low-density amorphous InGaZnO4 (4.75 g/cm³), O atom (bonded to 2 In and 2 Zn; 3.58 Å from the defect) at an O vacancy holding one H (charge -1; as H on metal; the missing O was bonded to 2 In, 1 Ga and 1 Zn; nearest metals Zn at 2.1 Å, Ga at 2.2 Å, In at 2.6 Å, Ga at 3.2 Å and In at 3.2 Å) by HSE06 on r2SCAN geometries (remark: such values missed their lab check; a learned potential made the glass; it may ionize in a larger cell; metals trap two of the electrons, and in HSE06 such forms are almost never as stable as charge +1; includes a lasting rearrangement of the glass) → quadrupole coupling C_Q of ¹⁷O 2.66 MHz